Formula  System  Method  Remark  Result
Zn-substituted cubic BN (F-43m) ([Zn] = 2.7×10²¹ cm⁻³, 3.12% of B sites)  periodic array of neutral dopants, at the undoped r2SCAN lattice, no spin-orbit coupling  TASK on r2SCAN geometries  not checked against measurements; its carriers are neither clearly free nor bound; the valence band edge is ill-defined  computed mean energy of the minority-spin impurity band in the gap (above the valence band edge) 0.28 eV; computed bottom of the minority-spin impurity band in the gap (above the valence band edge) 0.13 eV; computed top of the minority-spin impurity band in the gap (above the valence band edge) 0.51 eV; filling of the minority-spin impurity band in the gap 54 %; share on Zn of the minority-spin impurity band in the gap 18 %; share on Zn's neighbors of the minority-spin impurity band in the gap 37 %
SiGe (F-43m) with Mg replacing 1.56% of the Ge atoms (3.7×10²⁰ cm⁻³)  ordered alloy, periodic array of neutral dopants, at the undoped r2SCAN lattice, no spin-orbit coupling  TASK on r2SCAN geometries  not checked against measurements; its carriers are neither clearly free nor bound; the valence band edge is ill-defined  computed mean energy of the minority-spin impurity band in the gap (above the valence band edge) 0.15 eV; computed bottom of the minority-spin impurity band in the gap (above the valence band edge) -0.01 eV; computed top of the minority-spin impurity band in the gap (above the valence band edge) 0.32 eV; filling of the minority-spin impurity band in the gap 17 %; share on Mg of the minority-spin impurity band in the gap 4 %; share on Mg's neighbors of the minority-spin impurity band in the gap 28 %